Within PBEsol on HSE06 geometries, a titanium–hydrogen defect pair (Ti_Al–H_i) in AlN (charge +1, spin 1/2, about Cs symmetry, nucleus: Al with 4 N at 1.86 to 1.98 Å and 1 H at 2.08 Å, 3.07 Å from the atom with the most spin) (remark: this charge is never the stable one; the isotropic part lacks core polarization) is found to have a ²⁷Al Fermi contact coupling A_iso of 10.6 MHz and an axial part b of the aluminum-27 hyperfine interaction (A∥ = A_iso + 2b) of 0.39 MHz. A germanium–germanium defect pair (Ge_Al–Ge_Al) in alpha-Al2O3 (charge +1, spin 1/2, about C3 symmetry, nucleus: Al with 6 O at 1.83 to 2.01 Å, 3.7 Å from the atom with the most spin, mean of 3 alike) was studied in PBEsol on HSE06 geometries (remark: this charge is never the stable one; the isotropic part lacks core polarization), where its ²⁷Al Fermi contact coupling A_iso equals 7.04 MHz and its axial part b of the aluminum-27 hyperfine interaction (A∥ = A_iso + 2b) equals 0.61 MHz.